Calculated properties

the study of a defect in HSE06 (with r2SCAN's lattice and size correction) gives substitutional Al on the Zn site in Zn₆SiCl₁₆ (I4̄3m) an EC − ED for Al (HSE06) of 1.21 eV, a defect acceptor charge transition level (CTL) relative to EV from the HSE06 hybrid functional of 4.68 eV and a deepest defect level from the nearest band edge (HSE06) of 1.21 eV.